compound  space group  case  theory  remark  result
monoclinic BaBi3  C2/m  -  r2SCAN meta-GGA  -  enthalpy of formation -0.58 eV/atom
YIrO4  P21/c  -  r2SCAN meta-GGA  -  density ρ 7.88 g/cm3; decomposition energy ΔEd (compound minus competing phases) 11 meV per atom; energy of cohesion 5.87 eV/atom
(001) monoclinic Cu2HgSeSiTe3 surface  Cm  -  r²SCAN+rVV10  -  surface formation energy 0.44 J/m²
(01-2) triclinic Bi3S6Si surface  P-1  -  band alignment in G0W0 (on r²SCAN's bands)  -  G0W0 ionization potential 6.08 eV; G0W0 electron affinity of the most stable surface 4.45 eV
ThRhSb  F-43m  -  r2SCAN meta-GGA  -  enthalpy of formation -1.18 eV/atom
(001) monoclinic AgAlPd4 surface  C2/m  -  the study of adsorption in the RPA (on RPBE's orbitals and structures)  -  RPA site-preference energy of CO (top minus best other site) 0.19 eV
rock-salt CaO  Fm-3m  -  r²SCAN+U+rVV10  -  net spin moment 0.00 Bohr magnetons per atom
orthorhombic AsInSe3  Cmc21  -  a fit to the RPA's screening (on r²SCAN's bands)  -  inverse range of the dielectric screening 1.22 Å⁻¹
(221) cubic Re2TiV surface  Fm-3m  -  r2SCAN meta-GGA  -  surface formation energy 3.52 J/m²
(001) orthorhombic Bi3Hf4Te surface  Pmmn  -  r2SCAN meta-GGA  on (001), O next to Hf, H to Bi  r2SCAN H2O* dissociation barrier 1.90 eV; activation barrier Ea for dissociative adsorption of H2O(g) calculated with the r2SCAN functional 1.77 eV; H2O dissociated-state energy with the fragments next to each other (r2SCAN meta-GGA) 1.71 eV; r2SCAN TS energy for H2O dissociation relative to the gas-phase molecule and clean surface 1.77 eV
(112) tetragonal AlCoNi6 surface  P4/mmm  -  r2SCAN meta-GGA  -  surface formation energy 2.14 J/m²
tetragonal MnNbO6Sr2  I4/m  neutral manganese vacancy (VMn)  r²SCAN+U  -  change in net spin moment caused by a single vacancy 5 μB
K2ZnSe2  Ibam  -  r²SCAN+rVV10  -  net spin moment 0.00 Bohr magnetons per atom
(010) C54 titanium digermanide surface  Fddd  -  r²SCAN+rVV10  -  electron work function 4.67 eV
Tb2SnTe  I41/amd  -  HSE06 hybrid DFT  -  density ρ 7.83 g/cm3; decomposition energy ΔEd (compound minus competing phases) -2 meV per atom
rhombohedral O3SnZr  R-3  -  the study of doping limits (r²SCAN+rVV10, against HSE06's band edges)  -  lowest Fermi level attainable by p-type doping, referenced to the VBM 0.54 eV
(111) tetragonal InNi6Si surface  P4/mmm  nonmagnetic calculation  DFT-LDA  -  surface formation energy 2.25 J/m²
monoclinic La3N2Sn  C2/m  -  HSE06 hybrid DFT  -  computed bandgap 0.00 eV
monoclinic Ba2F4O3W  Cc  -  r2SCAN meta-GGA  -  computed smallest direct band-gap energy Eg,dir 4.24 eV
triclinic Ag3F14Zr2  P-1  -  HSE06 hybrid DFT  -  computed bandgap 2.90 eV
rhombohedral Al3Ge3La  R-3  -  r2SCAN meta-GGA  -  G-modulus 42 GPa; Young's modulus 103 GPa
triclinic BiF48Ga7Ti8  P-1  -  r²SCAN+U  -  bulk modulus B0 29 GPa
Ta7Nb5  Cmmm  -  r2SCAN meta-GGA  -  computed bandgap 0.00 eV
orthorhombic Co5HgY12  Immm  -  r2SCAN meta-GGA  -  bulk modulus B0 56 GPa